Relaxed structures from a DFT study of the reaction PH3(g) + CH3* → PH2* + CH4(g) (exchange with a surface group; the molecule's H atom bonds to the surface group's C atom, and the rest of the molecule stays on the surface) at a surface In atom on otherwise clean InSb(110)

They can include metastable forms and reference structures, such as a clean host or a free molecule. Learned potentials proposed many of the starting structures, and made any amorphous part.

A slab (CH19In30PSb30), relaxed in r2SCAN+rVV10 with the first 24 atoms held:
81
Lattice="13.8336 0 0 0 13.0424 0 0 0 27.5" pbc="T T F"
H 0 1.01 6
H 4.611 1.01 6
H 9.222 1.01 6
H 2.306 3.898 6.024
H 6.917 3.898 6.024
H 11.528 3.898 6.024
H 0 7.532 6
H 4.611 7.532 6
H 9.222 7.532 6
H 2.306 10.419 6.024
H 6.917 10.419 6.024
H 11.528 10.419 6.024
In 0 0 7.429
In 4.611 0 7.429
In 9.222 0 7.429
Sb 2.306 4.891 7.429
Sb 6.917 4.891 7.429
Sb 11.528 4.891 7.429
In 0 6.521 7.429
In 4.611 6.521 7.429
In 9.222 6.521 7.429
Sb 2.306 11.412 7.429
Sb 6.917 11.412 7.429
Sb 11.528 11.412 7.429
In 2.305 3.152 9.663
In 6.915 3.165 9.684
In 11.528 3.166 9.688
In 2.31 9.684 9.685
In 6.912 9.679 9.678
In 11.524 9.684 9.681
Sb 4.613 1.526 9.763
Sb 9.221 1.537 9.754
Sb 13.831 1.526 9.764
Sb 4.609 8.045 9.769
Sb -0.001 8.056 9.756
Sb 9.221 8.051 9.763
Sb 2.31 4.775 11.979
Sb 6.918 4.766 12.025
Sb 11.519 4.763 12.038
In 9.218 6.413 12.046
In 13.824 6.396 12.018
Sb 2.308 11.269 12.044
Sb 6.929 11.272 12.024
Sb 11.513 11.286 12.024
In 4.621 12.903 12.025
In 9.215 12.937 12.026
In 13.831 12.908 12.031
In 4.623 6.408 12.056
Sb 4.645 1.537 14.309
Sb 9.19 1.572 14.302
Sb 13.807 1.557 14.308
In 2.319 3.123 14.275
Sb 0.003 8.088 14.273
In 11.501 3.208 14.428
In 6.899 3.266 14.443
Sb 4.629 7.985 14.375
Sb 9.209 8.052 14.354
In 2.364 9.679 14.421
In 6.877 9.691 14.395
In 11.516 9.707 14.397
In 4.627 12.435 16.1
In 13.822 12.444 16.077
In 9.191 12.459 16.074
In 9.197 5.901 16.161
In 13.66 6.142 16.272
Sb 2.398 4.938 16.443
In 4.893 6.463 16.765
Sb 6.919 11.044 16.913
Sb 2.297 11.09 16.903
Sb 11.507 11.087 16.892
Sb 6.92 4.509 16.971
Sb 11.503 4.51 16.955
H 2.193 3.856 17.749
H 3.891 8.529 18.274
P 0.134 7.745 18.486
C 4.59 7.727 18.516
H 1.351 8.443 18.64
H 13.067 8.811 18.706
H 5.542 8.168 18.812
H 4.198 7.129 19.34
H 0.062 7.121 19.749

A slab (CH19In30PSb30), relaxed in r2SCAN+rVV10 with the first 24 atoms held:
81
Lattice="13.8336 0 0 0 13.0424 0 0 0 27.5" pbc="T T F"
H 0 1.01 6
H 4.611 1.01 6
H 9.222 1.01 6
H 2.306 3.898 6.024
H 6.917 3.898 6.024
H 11.528 3.898 6.024
H 0 7.532 6
H 4.611 7.532 6
H 9.222 7.532 6
H 2.306 10.419 6.024
H 6.917 10.419 6.024
H 11.528 10.419 6.024
In 0 0 7.429
In 4.611 0 7.429
In 9.222 0 7.429
Sb 2.306 4.891 7.429
Sb 6.917 4.891 7.429
Sb 11.528 4.891 7.429
In 0 6.521 7.429
In 4.611 6.521 7.429
In 9.222 6.521 7.429
Sb 2.306 11.412 7.429
Sb 6.917 11.412 7.429
Sb 11.528 11.412 7.429
In 2.306 3.152 9.664
In 6.913 3.163 9.683
In 11.534 3.164 9.688
In 2.314 9.684 9.686
In 6.918 9.68 9.679
In 11.521 9.686 9.683
Sb 0.001 1.522 9.766
Sb 4.611 1.524 9.764
Sb 9.223 1.539 9.753
Sb 4.614 8.047 9.769
Sb 9.223 8.047 9.761
Sb 0 8.062 9.755
Sb 2.312 4.78 11.979
Sb 6.919 4.763 12.022
Sb 11.529 4.763 12.038
In 9.221 6.403 12.036
In 13.829 6.406 12.021
Sb 6.932 11.278 12.022
Sb 11.513 11.288 12.025
In 0.003 12.904 12.036
In 4.615 12.899 12.025
In 9.22 12.945 12.029
In 4.628 6.41 12.055
Sb 2.308 11.258 12.051
Sb 4.654 1.533 14.306
Sb 13.816 1.547 14.316
Sb 9.192 1.593 14.301
In 2.328 3.116 14.269
Sb 9.202 8.03 14.329
Sb 13.827 8.111 14.289
In 11.515 3.209 14.429
In 6.894 3.281 14.449
Sb 4.641 7.979 14.38
In 2.383 9.675 14.437
In 6.892 9.689 14.387
In 11.481 9.709 14.397
In 13.634 6.005 16.095
In 0.025 12.428 16.085
In 4.613 12.433 16.1
In 9.229 12.479 16.065
In 9.185 6.034 16.321
Sb 2.395 4.941 16.452
In 4.91 6.463 16.774
Sb 2.316 11.053 16.934
Sb 6.941 11.078 16.884
Sb 11.524 11.088 16.892
Sb 6.919 4.496 16.969
Sb 11.485 4.507 16.968
H 2.141 3.835 17.728
H 5.261 8.614 18.437
C 4.608 7.742 18.513
P 9.053 7.686 18.526
H 3.573 8.084 18.539
H 7.847 8.387 18.741
H 9.961 8.748 18.741
H 4.835 7.193 19.427
H 9.161 7.043 19.778

A slab (CH19In30PSb30), relaxed in r2SCAN+rVV10 with the first 24 atoms held:
81
Lattice="13.8336 0 0 0 13.0424 0 0 0 27.5" pbc="T T F"
H 0 1.01 6
H 4.611 1.01 6
H 9.222 1.01 6
H 2.306 3.898 6.024
H 6.917 3.898 6.024
H 11.528 3.898 6.024
H 0 7.532 6
H 4.611 7.532 6
H 9.222 7.532 6
H 2.306 10.419 6.024
H 6.917 10.419 6.024
H 11.528 10.419 6.024
In 0 0 7.429
In 4.611 0 7.429
In 9.222 0 7.429
Sb 2.306 4.891 7.429
Sb 6.917 4.891 7.429
Sb 11.528 4.891 7.429
In 0 6.521 7.429
In 4.611 6.521 7.429
In 9.222 6.521 7.429
Sb 2.306 11.412 7.429
Sb 6.917 11.412 7.429
Sb 11.528 11.412 7.429
In 2.303 3.151 9.663
In 6.912 3.162 9.682
In 11.531 3.164 9.689
In 2.314 9.684 9.686
In 6.915 9.68 9.68
In 11.52 9.686 9.682
Sb 4.609 1.525 9.763
Sb 9.221 1.538 9.753
Sb 13.832 1.522 9.766
Sb 4.612 8.046 9.77
Sb 9.222 8.048 9.761
Sb 13.832 8.062 9.754
Sb 2.308 4.776 11.98
Sb 6.916 4.759 12.022
Sb 11.526 4.76 12.041
In 9.218 6.4 12.033
In 13.825 6.402 12.015
Sb 6.929 11.282 12.022
Sb 11.512 11.289 12.026
In 0.001 12.906 12.037
In 4.612 12.903 12.027
In 9.22 12.946 12.032
In 4.625 6.406 12.055
Sb 2.307 11.26 12.05
Sb 4.652 1.537 14.309
Sb 13.811 1.542 14.323
Sb 9.19 1.589 14.307
In 2.32 3.114 14.272
Sb 9.198 8.035 14.321
Sb 13.825 8.115 14.276
In 11.512 3.209 14.438
Sb 4.637 7.976 14.379
In 2.381 9.673 14.431
In 6.885 9.689 14.384
In 11.478 9.71 14.397
In 6.897 3.281 14.452
In 13.638 6.018 16.088
In 0.017 12.417 16.087
In 4.596 12.433 16.098
In 9.22 12.468 16.067
In 9.19 6.044 16.314
Sb 2.395 4.946 16.449
In 4.911 6.458 16.775
Sb 2.308 11.042 16.933
Sb 6.925 11.078 16.881
Sb 11.516 11.077 16.896
Sb 6.929 4.501 16.967
Sb 11.491 4.524 16.97
H 2.141 3.85 17.733
C 4.612 7.735 18.517
P 9.04 7.68 18.523
H 3.592 8.117 18.518
H 5.301 8.581 18.468
H 7.871 8.458 18.658
H 9.997 8.672 18.83
H 4.792 7.168 19.43
H 9.005 7.004 19.76

A slab (H15In30PSb30), relaxed in r2SCAN+rVV10 with the first 24 atoms held:
76
Lattice="13.8336 0 0 0 13.0424 0 0 0 27.5" pbc="T T F"
H 0 1.01 6
H 4.611 1.01 6
H 9.222 1.01 6
H 2.306 3.898 6.024
H 6.917 3.898 6.024
H 11.528 3.898 6.024
H 0 7.532 6
H 4.611 7.532 6
H 9.222 7.532 6
H 2.306 10.419 6.024
H 6.917 10.419 6.024
H 11.528 10.419 6.024
In 0 0 7.429
In 4.611 0 7.429
In 9.222 0 7.429
Sb 2.306 4.891 7.429
Sb 6.917 4.891 7.429
Sb 11.528 4.891 7.429
In 0 6.521 7.429
In 4.611 6.521 7.429
In 9.222 6.521 7.429
Sb 2.306 11.412 7.429
Sb 6.917 11.412 7.429
Sb 11.528 11.412 7.429
In 2.306 3.145 9.657
In 6.91 3.162 9.685
In 11.534 3.162 9.685
In 2.305 9.687 9.688
In 6.931 9.689 9.685
In 11.512 9.688 9.683
Sb 0 1.517 9.768
Sb 4.611 1.517 9.769
Sb 9.222 1.541 9.753
Sb 9.222 8.04 9.768
Sb 4.617 8.064 9.754
Sb 13.827 8.064 9.754
Sb 2.305 4.785 11.966
Sb 6.928 4.76 12.03
Sb 11.516 4.757 12.032
In 4.63 6.398 12.012
In 13.812 6.397 12.012
Sb 6.937 11.28 12.033
Sb 11.506 11.282 12.029
In 4.62 12.903 12.044
In 13.826 12.901 12.041
In 9.221 12.95 12.031
In 9.223 6.416 12.062
Sb 2.306 11.26 12.055
In 2.305 3.089 14.231
Sb 13.786 1.548 14.314
Sb 4.658 1.551 14.317
Sb 9.221 1.563 14.33
Sb 4.658 8.104 14.278
Sb 13.787 8.105 14.279
In 6.944 3.252 14.447
Sb 9.222 7.943 14.406
In 7.015 9.708 14.413
In 11.428 9.707 14.405
In 11.502 3.249 14.451
In 2.306 9.698 14.457
In 4.952 6.047 16.126
In 13.495 6.044 16.123
In 4.627 12.428 16.087
In 9.212 12.444 16.116
In 13.825 12.428 16.086
Sb 2.306 4.968 16.401
In 9.221 6.28 16.732
Sb 6.917 11.045 16.929
Sb 2.307 11.078 16.932
Sb 11.522 11.06 16.912
Sb 7.007 4.466 17.005
Sb 11.437 4.468 17.005
H 2.303 3.867 17.701
H 10.493 8.203 18.63
P 9.106 7.895 18.702
H 9.319 6.848 19.644
